Simulation summary

A-gadolinium oxide, (11-20) in-plane biaxial strain of +0.8% | DFT-PBEsol | magnetic moment 2.8 μB per atom